Calculated properties

1. titanium disilicide (Fddd), dissolved Cr, element-rich limits at μi = μi(pure element) or where a vacancy formation energy reaches zero, other compounds neglected: RPBE on r2SCAN geometries (remark: not checked against measurements; this route is in doubt) activation energy for interstitial diffusion at equilibrium under Ti-rich conditions, referenced to the most stable site 2.24 eV, activation energy for interstitial diffusion at equilibrium under Si-rich conditions, referenced to the most stable site 3.79 eV
2. bare monoclinic-phase HfO2 (-111) substrate, C atom (in C9H24HfN3; bonded to 3 H and N; C-N 1.48 Å; one of 2 alike) of the adsorbed product of the step Hf(NEtMe)4 → Hf(NEtMe)3* + NEtMe*, adsorbate coverage of 0.76 per nm²: PBEsol ΔSCF on r2SCAN+rVV10 geometries (remark: not checked against measurements; the product may have lower forms) C 1s core-level shift (CLS) vs. C bonded to 3 H and N in gas-phase TEMAH, averaged over 4 such atoms -0.07 eV
3. amorphous Ga-Zn oxide (Ga:Zn = 5:1), O atom (bonded to 3 Ga; 3.54 Å from the defect) at interstitial H (charge +1; as a hydroxyl; nearest metals Ga at 2.5 Å, Ga at 2.6 Å, Ga at 3.1 Å, Ga at 3.4 Å and Ga at 3.5 Å): LAK on r2SCAN geometries (remark: such values missed their lab check; a learned potential made the glass) ¹⁷O quadrupole coupling constant (C_Q) 5.36 MHz
4. abstraction (PhEt)Ru(C4H6) + O → Ru(cyclo[C(CHCH3)CHCHCHCHCH])(CH2CHCHCH2) + OH in the gas phase, PhEt: ethylbenzene: transition-state theory with Eckart tunneling on PW6B95-D3(BJ)//ωB97X-D3(BJ) (ωB97X-V for some structures) (remark: not checked against measurements; in ωB97M-V at 300 °C it's limited by collisions, so only an upper bound; overstated, as the saddle lies below the reactants; the pair may be trapped as a complex) log10 rate constant (cm3 molecule-1 s-1, 100 °C, high-P limit) -9.2, log10 rate constant (cm3 molecule-1 s-1, 200 °C, high-P limit) -9.2, log10 rate constant (cm3 molecule-1 s-1, 300 °C, high-P limit) -9.2, log10 rate constant (cm3 molecule-1 s-1, 400 °C, high-P limit) -9.1
5. OH-terminated amorphous SiO2 (4.1 OH nm⁻²), reaction O-H* + O-SiHMe(OEt)* → (O)2SiHMe* + EtOH (later ligand exchange; following O-H* + SiHMe(OEt)2 → O-SiHMe(OEt)* + EtOH; the grafted Si is bonded to one O of the surface), cell area 1.45 nm²: r2SCAN+rVV10 (remark: one patch of a glass that a learned potential made; the reference surface relaxed to a lower form) energy of the slab's highest occupied state with respect to vacuum prior to reaction -7.80 eV, slab LUMO energy relative to vacuum before the reaction step -1.56 eV, μz(TS) − μz(initial surface) per cell with z pointing out of the surface -0.07 e Å
6. CO adsorbed on GaAs(100)-(2×2), ending in As dimers with one H each, 0.78 intact molecules per nm²: HSE06-D3//r2SCAN+rVV10 (remark: not checked against measurements) ΔE_ads (negative means binding) -0.25 eV
7. (0001)-oriented ruthenium with 1.3 × 10¹⁴ oxygen atoms/cm² added to its bare surface, recoil ejection of Ru from the surface, 0 K, 0.76 nm² cell, one trajectory: Ru kicked outward along the normal with 9.393 eV, 9 Ru-Ru and 1 Ru-O bonds to the surface, 1.09 Å below the topmost atom: r2SCAN molecular dynamics peak restoring force on Ru 3.75 eV/Å, outward normal displacement of Ru at peak force 0.48 Å, off-normal flight angle at the point of Ru escape 23 degrees, parallel kinetic energy E∥ of Ru on clearing the surface 0.11 eV, Ek(slab) when the Ru gets clear of the surface 0.36 eV, maximum slab-atom displacement d_max as the Ru clears the surface 0.42 Å
8. Pca2_1 ZrO2 (111) slab in vacuum (6 cation layers), c-axis polarization, 1×2 cell (92 Å²) containing 1 O vacancy and 2 Al in place of Zr, the dopants in the outermost cation plane on the P+ side, with 2 OH⁻ adsorbed on P+ and 2 H⁺ on P−: r2SCAN on r2SCAN+rVV10 geometries (remark: not checked against measurements; includes a lasting rearrangement of the host) E_sol(Al) w.r.t. α-Al₂O₃ and monoclinic ZrO2 0.302 eV per Al
9. tantalum disilicide (P6222), dissolved Re, element-rich limits at μi = μi(pure element) or where a vacancy formation energy reaches zero, other compounds neglected: optB86b-vdW on r2SCAN geometries (remark: the same calculation in r2SCAN missed its lab check; this route is in doubt) activation energy for Ta-vacancy-mediated diffusion at equilibrium under Ta-rich conditions, referenced to the most stable site 8.39 eV, equilibrium activation energy Q for diffusion via Ta vacancies in the Si-rich limit, measured from its lowest-energy site 7.03 eV
10. gaseous Rh(NMe2)2, name: bis(dimethylamido)rhodium: binary-encounter-Bethe (BEB) theory on G0W0 levels//ωB97X-D3(BJ) (remark: not checked against measurements) electron-impact TICS at 50 eV 24.7 Å², electron-impact TICS at 70 eV 25.8 Å², electron-impact TICS at 100 eV 25.0 Å², electron-impact TICS at 200 eV 19.9 Å², electron-impact TICS at 500 eV 11.7 Å², electron-impact TICS at 1000 eV 7.12 Å²
11. decomposition of chemisorbed or physisorbed HfNBr3 to surface-bound HfNBr2 and Br on Hf/N-terminated HfN(100): r2SCAN+rVV10//rev-vdW-DF2 (remark: the same calculation in rev-vdW-DF2 missed its lab check) Ea from the adsorbed reactant 0.53 eV
12. fcc Cu Σ11 (332)[1-10] symmetric tilt grain boundary containing Pd solute, solute coverage of one atom per 1.20 nm²: r2SCAN (remark: not checked against measurements) E(solute at its most stable site on either fracture surface) − E(solute on a substitutional site in bulk Cu) -0.17 eV
13. 4H-silicon carbide, Al–O complex (Al_Si–O_i), ground-state configuration in each charge state: DD-r2SCAN (remark: not checked against measurements) lowest principal value of the elastic dipole tensor for q = -1, EF = E_VBM (positive = expansive) 10.4 eV, intermediate principal component of the defect elastic dipole in charge state -1, Fermi energy at the valence-band maximum, positive for a defect that expands the host 11.8 eV, maximum eigenvalue of the elastic dipole tensor Pij for q = -1 and EF = E_VBM (positive = expansive) 38.4 eV
14. CH3OH* + F* → CH3O* + HF* step on the (100) surface of Ir: rev-vdW-DF2 stretched O-H bond length in the TS geometry (bond breaking) 2.36 Å, TS H···F distance (bond formation) 0.95 Å, absolute value of the transition-state imaginary frequency, frozen slab 191 cm-1, Q_ads^TS (Bader, net) -0.43 e
15. bare monoclinic-phase ZrO2 (-111) substrate, surface O atom (bonded to Zr, and to C of the adsorbate; 0.5 Å above the adsorbate-free surface's top heavy atom) beside reacted CF2 (split into CF (on O and Zr) and F (on Zr)), adsorbate coverage of 0.75 per nm²: r2SCAN ΔSCF on r2SCAN+rVV10 geometries (remark: its lab check passed, but had no case like this; other products may be lower) O 1s core ionization energy (relative to the vacuum level of the surface with no adsorbate, calibrated using one experimental peak) 537.76 eV, O 1s chemical shift referenced to the substrate's own O 1s line 2.61 eV, ΔBE_initial(O 1s) vs. substrate peak 1.41 eV, final-state (screening) contribution to the O 1s binding energy shift from the substrate line 1.20 eV
16. 3C-SiC:Pb (F-43m, 1.56% of C sites, [Pb] = 7.6×10²⁰ cm⁻³), without spin-orbit coupling, periodic arrangement of neutral dopant atoms, undoped bulk r2SCAN cell dimensions: r2SCAN (remark: not checked against measurements) computed band center of the lowest impurity band in the band gap, measured from the valence band maximum 0.83 eV, computed impurity band bottom of the lowest in-gap band, above the VBM 0.65 eV, computed top of the lowest impurity-state band in the gap above the valence band maximum 1.33 eV, fractional occupation of the lowest impurity band within the gap 100 %, Pb character of the lowest in-gap impurity band 32 %, share on Pb's neighbours of the lowest impurity band in the gap 22 %
17. subsurface interstitial H under the Al-terminated NiAl(100) surface, 1.5 H atoms/nm², most stable site 2.15 to 4.3 Å deep: rev-vdW-DF2 (remark: this method missed its lab check on pure metals) E − E(H on surface) 1.29 eV
18. germanium, substitutional Ru (RuGe), at the measured lattice, charge -1, spin 1/2, about C3v symmetry, nucleus: Ge with 4 Ge at 2.45 Å, 4.08 Å from the atom with the most spin, mean of 3 alike: DD-PBE0 on HSE06 geometries (remark: sensitive to the k-mesh; rough, as it's sensitive to the k-mesh; the isotropic part lacks core polarization) isotropic component of the germanium-73 hyperfine tensor -42.8 MHz, b(⁷³Ge) (hyperfine tensor with A∥ = a + 2b) -1.05 MHz
19. La5Cu4As4O4Cl2 (I4/mmm), r²SCAN geometry: PBEsol ρ₀λ product along a (constant mean free path approximation) 36.4 ×10⁻¹⁶ Ω m², c-axis ρ₀λ figure of merit in the constant-mean-free-path approximation 666000 ×10⁻¹⁶ Ω m², ρλ (constant λ, from direction-averaged σ) 54.7 ×10⁻¹⁶ Ω m²
20. amorphous In-Ga-Zn oxide (In:Ga:Zn = 1:3:2), O atom (bonded to 2 Ga and 2 Zn at 1.89 to 2.32 Å), defect-free, quenched sample 6: r2SCAN (remark: such values missed their lab check; a learned potential made the glass) ¹⁷O quadrupole coupling constant (C_Q) 3.21 MHz, η (EFG) 0.22
21. amorphous In-Zn mixed oxide with a molar In-to-Zn ratio of 1:2, O atom (bonded to 1 In and 3 Zn; 3.09 Å from the defect) at an O vacancy holding two H (charge 0; as two H on metals; the missing O was bonded to 2 In and 2 Zn; nearest metals Zn at 1.9 Å, In at 2.4 Å, Zn at 2.6 Å, In at 2.8 Å and Zn at 3.0 Å): LAK on r2SCAN geometries (remark: such values missed their lab check; a learned potential made the glass) ¹⁷O quadrupole coupling constant (C_Q) -1.17 MHz
22. gas-phase reaction Zn(allyl)2 → Zn(allyl) + allyl: a collision-limit estimate on CCSD(T)//PBE0-D3(BJ) (remark: not checked against measurements; the program warned about an electronic state) log10(k∞,max/s⁻¹) at 400 °C 0.2
23. the first transition state in the aqueous cleavage of the Ge-O bond of Ge(OGeH3)2(OH)-OGeH3 (a cluster model of GeO2) by HF2⁻, 3 further explicit waters, etchant at 1 mol/L, associative path; at this point: Ge-F forms: B3LYP-D4/C-PCM d(Ge–O) for the bond to the leaving group 1.761 Å, imaginary frequency magnitude 84 cm-1, germanium–fluorine separation along the forming bond 2.484 Å, angle between the forming bond and the leaving-group bond 81 degrees
24. amorphous In-Ga-Zn-O (In:Ga:Zn = 2:3:1), In atom (with a share of the trapped electrons; neighbours O at 2.18, 2.20, 2.28, 2.45 and 2.45 Å; nearest metal Ga at 2.65 Å; 4.14 Å from the defect) at interstitial H (charge -1; as a hydroxyl; nearest metals Ga at 2.4 Å, Zn at 2.6 Å, In at 2.8 Å, Ga at 3.0 Å and Ga at 3.1 Å): r2SCAN (remark: not checked against measurements; a learned potential made the glass; metals trap two of the electrons, and in HSE06 such forms are almost never as stable as charge +1; includes a lasting rearrangement of the glass; without the cell's charged background, about 0.2 eV higher per unit of positive charge; with the core hole its sign may differ) initial-state In 1s core-level binding energy shift relative to the In average in the defect-free film 0.35 eV, defect-induced initial-state shift in the In 1s binding energy of the same atom 0.30 eV
25. amorphous In-Zn mixed oxide with a molar In-to-Zn ratio of 5:1, O atom (bonded to 3 In; 3.32 Å from the defect) at interstitial H (charge -1; as H on metal; nearest metals In at 1.9 Å, In at 2.0 Å, Zn at 2.7 Å, In at 3.2 Å and In at 3.4 Å): HSE06 on r2SCAN geometries (remark: such values missed their lab check; a learned potential made the glass; usually not the lowest form at this charge) ¹⁷O quadrupole coupling constant (C_Q) 6.11 MHz
26. Al8Mo3 (C2/m), C–vacancy complex (C_i–V_Al), Al vacancy at the 4i site, nearest neighbor Al at 2.68 Å, β = 101°: RPBE (remark: not checked against measurements) formation energy relative to the most stable C site in the extreme Al-rich limit, where a native defect has zero formation energy 2.22 eV, formation energy relative to the most stable C site in the extreme Mo-rich limit, where a native defect has zero formation energy 1.33 eV, formation energy relative to the most stable C site, at the midpoint of the chemical potential range 1.78 eV
27. loss of one H atom from adsorbed HCOOH to the Mo(110) surface, leaving HCOO* and H*, at a (CH3)3CN precoverage of 2.9 per nm², supercell area of 1.75 nm²: harmonic transition-state theory on optB88-vdW//rev-vdW-DF2 (remark: the same calculation in rev-vdW-DF2 missed its lab check on clean surfaces' barriers; any barrier to entering the layer is left out) base-10 logarithm of the reaction probability per incident gas molecule at 300 °C, if not blocked by the layer 0.0
28. a shorted capacitor of wurtzite Zn0.67Mg0.33O (0001) between Si-ended CoSi2(111) electrodes, 8 cation planes thick, ordered alloy with zigzag chains of the rarer cation, fluorite-type CoSi2 strained to fit the film, single domain: PBEsol on r2SCAN+rVV10 geometries (remark: not checked against measurements; an electrode reconstructed; an interface reacted; a band edge is near the Fermi level in r2SCAN+rVV10, so carriers may spill into the film) internal electric field along the film normal (positive along the polarization) 1.7 MV/cm
29. Ti-site Hf in amorphous Ti38B25N37, arithmetic mean over sites: PBEsol on r2SCAN geometries (remark: not checked against measurements; a learned potential made the glass; sites were chosen for an easy hop of the host's atom) binding energy with an adjacent titanium vacancy, positive when binding is favorable 0.35 eV, barrier to jump into a neighbouring Ti vacancy 1.11 eV, activation energy of the vacancy hop relative to that of Ti itself (difference in barriers minus vacancy binding) -0.49 eV
30. gallium phosphide, O–Te complex (OP–TeP), charge +1, spin 1/2, about C1 symmetry, nucleus: Ga with 1 O at 1.95 Å, 2 P at 2.34 to 2.37 Å and 1 Te at 2.67 Å, 3.76 Å from the atom with the most spin: HSE06 (remark: this charge is never the stable one; the isotropic part lacks core polarization) gallium-69 contact hyperfine constant 103 MHz, b(⁶⁹Ga) (axial hf term, A∥ = a + 2b) 4.74 MHz
31. aqueous oxidation of the Si-Si bond of SiH(OH)-SiH2 in the ring SiH(OH)(SiH2)5 (a cluster model of amorphous silicon) by H2O2, 3 additional explicit water molecules, 1 M etchant, stepwise oxidation: ωB97M-V/C-PCM//B3LYP-D4 (remark: this method missed its lab check) maximum Gibbs energy rise from the reactants or any minimum to a later transition state at 25 °C 96.0 kJ mol⁻¹, lg(k/s⁻¹) per bond from Eyring theory at 25 °C and c(etchant) = 1 mol/L -4.0
32. gaseous Ni(O2CH)2, name: bis(formato)nickel: G0W0@ωB97X-D3(BJ)//ωB97X-D3(BJ) (remark: not checked against measurements; a ground state's spin is unsure) electron binding energy of occupied level 1, numbered downward from the highest with degenerate levels taken together 11.1 eV, electron binding energy of occupied level 2, numbered downward from the highest with degenerate levels taken together 11.5 eV, electron binding energy of occupied level 3, numbered downward from the highest with degenerate levels taken together 11.5 eV, electron binding energy of occupied level 4, numbered downward from the highest with degenerate levels taken together 11.8 eV, electron binding energy of occupied level 5, numbered downward from the highest with degenerate levels taken together 11.8 eV, electron binding energy of occupied level 6, numbered downward from the highest with degenerate levels taken together 12.1 eV